First-principles data

We ran r²SCAN+U on PbNi(SeO3)2 (No. 62) and found that its Se 4p electron count per atom (filled states) is 2.1, its occupied Se 4p band center relative to the valence band maximum is -4.91 eV, its O 2p electron count per atom (filled states) is 4.9 and its occupied O 2p band center relative to the valence band maximum is -2.87 eV. When La3Pt7Si4 (No. 12) is calculated with r²SCAN, the La 5d electron count per atom (filled states) is 2.3, the lanthanum 5d band centre (filled states only, Fermi level at zero) is -3.42 eV, the La 4f electron count per atom (filled states) is 0.2, the lanthanum 4f band centre (filled states only, Fermi level at zero) is -2.64 eV, the Pt 5d electron count per atom (filled states) is 8.9 and the platinum 5d band centre (filled states only, Fermi level at zero) is -3.78 eV. We ran r²SCAN+rVV10 on Rb4AuBrCl2 (No. 139) and found that its Rb 4p electron count per atom (filled states) is 6.0, its occupied Rb 4p band center relative to the valence band maximum is -9.68 eV, its Au 5d electron count per atom (filled states) is 10, its occupied Au 5d band center relative to the valence band maximum is -1.20 eV, its Br 4p electron count per atom (filled states) is 5.8 and its occupied Br 4p band center relative to the valence band maximum is -1.54 eV. When CaY2ScS4 (No. 10) is calculated with r²SCAN, the Y 4d electron count per atom (filled states) is 2.2, the Sc 3d electron count per atom (filled states) is 1.9, the scandium 3d band centre (filled states only, Fermi level at zero) is -3.25 eV, the S 3p electron count per atom (filled states) is 4.9 and the sulfur 3p band centre (filled states only, Fermi level at zero) is -5.35 eV. When Ba2RhZnN (No. 123) is calculated with r²SCAN+rVV10, the N 2p electron count per atom (filled states) is 4.2 and the nitrogen 2p band centre (filled states only, Fermi level at zero) is -4.05 eV. We ran r²SCAN on Zr3Bi (No. 123) and found that its Zr 4d electron count per atom (filled states) is 3.2, its zirconium 4d band centre (filled states only, Fermi level at zero) is -1.51 eV, its Bi 6s electron count per atom (filled states) is 1.6, its bismuth 6s band centre (filled states only, Fermi level at zero) is -11.89 eV, its Bi 6p electron count per atom (filled states) is 3.6 and its bismuth 6p band centre (filled states only, Fermi level at zero) is -3.81 eV. We ran r²SCAN+rVV10 on C11H10ClCuN3O2 (P-1) and found that its N 2p electron count per atom (filled states) is 3.4, its occupied N 2p band center relative to the valence band maximum is -5.44 eV, its H 1s electron count per atom (filled states) is 0.6, its occupied H 1s band center relative to the valence band maximum is -6.32 eV, its Cl 3p electron count per atom (filled states) is 5.7 and its occupied Cl 3p band center relative to the valence band maximum is -1.38 eV. We ran r²SCAN+U on Ca2MgFe(CO3)4 (P-1) and found that its Fe 3d electron count per atom (filled states) is 6.2, its occupied Fe 3d band center relative to the valence band maximum is -3.22 eV, its C 2p electron count per atom (filled states) is 1.4, its occupied C 2p band center relative to the valence band maximum is -7.66 eV, its O 2p electron count per atom (filled states) is 4.9 and its occupied O 2p band center relative to the valence band maximum is -4.81 eV. We ran r²SCAN on Mg5InSn3 (No. 193) and found that its Sn 5p electron count per atom (filled states) is 3.7 and its tin 5p band centre (filled states only, Fermi level at zero) is -2.66 eV. We ran r²SCAN+U+rVV10 on RbHgFe2Cl8 (No. 12) and found that its Rb 4p electron count per atom (filled states) is 6.0, its occupied Rb 4p band center relative to the valence band maximum is -10.28 eV, its Hg 5d electron count per atom (filled states) is 10, its occupied Hg 5d band center relative to the valence band maximum is -5.94 eV, its Fe 3d electron count per atom (filled states) is 5.9 and its occupied Fe 3d band center relative to the valence band maximum is -6.65 eV. We ran r²SCAN on La3Cu2Ag (No. 164) and found that its Ag 4d electron count per atom (filled states) is 9.7 and its silver 4d band centre (filled states only, Fermi level at zero) is -5.21 eV. We ran r²SCAN on Na2MnZr2S6 (No. 12) and found that its Mn 3d electron count per atom (filled states) is 5.3, its occupied Mn 3d band center relative to the valence band maximum is -2.60 eV, its Zr 4d electron count per atom (filled states) is 2.6, its S 3p electron count per atom (filled states) is 4.9 and its occupied S 3p band center relative to the valence band maximum is -2.71 eV. When C6H8CuIN2 (P21/c) is calculated with r²SCAN+rVV10, the N 2p electron count per atom (filled states) is 3.2, the occupied N 2p band center relative to the valence band maximum is -5.56 eV, the H 1s electron count per atom (filled states) is 0.6, the occupied H 1s band center relative to the valence band maximum is -6.68 eV, the Cu 3d electron count per atom (filled states) is 9.8 and the occupied Cu 3d band center relative to the valence band maximum is -1.61 eV. When Sr2ZnO2IBr (No. 107) is calculated with r²SCAN+rVV10, the Zn 3d electron count per atom (filled states) is 9.9, the occupied Zn 3d band center relative to the valence band maximum is -6.15 eV, the O 2p electron count per atom (filled states) is 5.4, the occupied O 2p band center relative to the valence band maximum is -2.87 eV, the I 5p electron count per atom (filled states) is 5.7 and the occupied I 5p band center relative to the valence band maximum is -2.68 eV. When La2RhAg (No. 11) is calculated with r²SCAN, the Ag 4d electron count per atom (filled states) is 9.8 and the silver 4d band centre (filled states only, Fermi level at zero) is -5.32 eV. We ran r²SCAN+rVV10 on Pd2Te3 (No. 167) and found that its Pd 4d electron count per atom (filled states) is 9.2, its palladium 4d band centre (filled states only, Fermi level at zero) is -3.67 eV, its Te 5s electron count per atom (filled states) is 1.9, its tellurium 5s band centre (filled states only, Fermi level at zero) is -11.69 eV, its Te 5p electron count per atom (filled states) is 4.1 and its tellurium 5p band centre (filled states only, Fermi level at zero) is -3.43 eV. We ran r²SCAN on IrVO5 (C2/c) and found that its Ir 5d electron count per atom (filled states) is 6.2, its iridium 5d band centre (filled states only, Fermi level at zero) is -4.68 eV, its V 3d electron count per atom (filled states) is 3.0, its vanadium 3d band centre (filled states only, Fermi level at zero) is -4.13 eV, its O 2p electron count per atom (filled states) is 4.8 and its oxygen 2p band centre (filled states only, Fermi level at zero) is -3.80 eV. We ran r²SCAN+rVV10 on C10H4Cl6N2 (No. 15) and found that its Cl 3p electron count per atom (filled states) is 5.0 and its occupied Cl 3p band center relative to the valence band maximum is -2.49 eV. When Cs3AuPb4 (No. 59) is calculated with r²SCAN, the Pb 6p electron count per atom (filled states) is 2.8 and the occupied Pb 6p band center relative to the valence band maximum is -1.38 eV. We ran r²SCAN on BaAu9Sb2 (No. 166) and found that its Sb 5p electron count per atom (filled states) is 3.3 and its antimony 5p band centre (filled states only, Fermi level at zero) is -3.23 eV. We ran r²SCAN on Cu2TiAl (P63/mmc) and found that its Cu 3d electron count per atom (filled states) is 9.7, its copper 3d band centre (filled states only, Fermi level at zero) is -3.88 eV, its Ti 3d electron count per atom (filled states) is 3.0, its titanium 3d band centre (filled states only, Fermi level at zero) is -1.94 eV, its Al 3p electron count per atom (filled states) is 2.8 and its aluminum 3p band centre (filled states only, Fermi level at zero) is -3.27 eV. We ran r²SCAN on C14 Laves phase DyMg2 (P63/mmc) and found that its Dy 5d electron count per atom (filled states) is 2.5 and its dysprosium 5d band centre (filled states only, Fermi level at zero) is -1.17 eV. When SrAg4Au2 (Cmmm) is calculated with r²SCAN, the Ag 4d electron count per atom (filled states) is 9.9, the silver 4d band centre (filled states only, Fermi level at zero) is -4.69 eV, the Au 5d electron count per atom (filled states) is 9.8 and the gold 5d band centre (filled states only, Fermi level at zero) is -4.55 eV. When MgIn2 (No. 63) is calculated with r²SCAN, the In 5s electron count per atom (filled states) is 1.4, the indium 5s band centre (filled states only, Fermi level at zero) is -4.92 eV, the In 5p electron count per atom (filled states) is 2.2 and the indium 5p band centre (filled states only, Fermi level at zero) is -3.30 eV. We ran r²SCAN on Ba3In2Ge3 (No. 63) and found that its Ba 5p electron count per atom (filled states) is 5.9, its barium 5p band centre (filled states only, Fermi level at zero) is -14.17 eV, its In 5s electron count per atom (filled states) is 1.2, its indium 5s band centre (filled states only, Fermi level at zero) is -5.91 eV, its In 5p electron count per atom (filled states) is 2.2 and its indium 5p band centre (filled states only, Fermi level at zero) is -3.57 eV. We ran r²SCAN on SrCu3S3 (No. 176) and found that its Cu 3d electron count per atom (filled states) is 9.7, its copper 3d band centre (filled states only, Fermi level at zero) is -2.13 eV, its S 3p electron count per atom (filled states) is 5.1 and its sulfur 3p band centre (filled states only, Fermi level at zero) is -3.51 eV. We ran r²SCAN+rVV10 on CsUPo2 (P63/mmc) and found that its Cs 5p electron count per atom (filled states) is 6.0, its occupied Cs 5p band center relative to the valence band maximum is -9.86 eV, its U 6d electron count per atom (filled states) is 1.9, its occupied U 6d band center relative to the valence band maximum is -3.24 eV, its U 5f electron count per atom (filled states) is 3.2 and its occupied U 5f band center relative to the valence band maximum is -0.24 eV. When MgRhTe (F-43m) is calculated with r²SCAN, the Rh 4d electron count per atom (filled states) is 8.7, the rhodium 4d band centre (filled states only, Fermi level at zero) is -2.15 eV, the Te 5s electron count per atom (filled states) is 1.8, the tellurium 5s band centre (filled states only, Fermi level at zero) is -12.37 eV, the Te 5p electron count per atom (filled states) is 4.5 and the tellurium 5p band centre (filled states only, Fermi level at zero) is -4.31 eV. When MgIn2VO6 (P1) is calculated with r²SCAN+U, the O 2p electron count per atom (filled states) is 5.0 and the occupied O 2p band center relative to the valence band maximum is -3.39 eV. When TiRuPdAl (No. 99) is calculated with r²SCAN, the Ti 3d electron count per atom (filled states) is 2.7, the titanium 3d band centre (filled states only, Fermi level at zero) is -3.02 eV, the Ru 4d electron count per atom (filled states) is 7.5, the ruthenium 4d band centre (filled states only, Fermi level at zero) is -3.17 eV, the Pd 4d electron count per atom (filled states) is 9.2 and the palladium 4d band centre (filled states only, Fermi level at zero) is -4.36 eV. When Mn2HfF8 (C2/m) is calculated with r²SCAN+U, the Mn 3d electron count per atom (filled states) is 5.1, the occupied Mn 3d band center relative to the valence band maximum is -1.58 eV, the Hf 5d electron count per atom (filled states) is 1.4, the occupied Hf 5d band center relative to the valence band maximum is -5.43 eV, the F 2p electron count per atom (filled states) is 5.6 and the occupied F 2p band center relative to the valence band maximum is -4.18 eV. We ran r²SCAN+U on LiAlVF6 (No. 163) and found that its Al 3p electron count per atom (filled states) is 0.5, its occupied Al 3p band center relative to the valence band maximum is -7.75 eV, its V 3d electron count per atom (filled states) is 3.4, its occupied V 3d band center relative to the valence band maximum is -0.68 eV, its F 2p electron count per atom (filled states) is 5.7 and its occupied F 2p band center relative to the valence band maximum is -6.43 eV.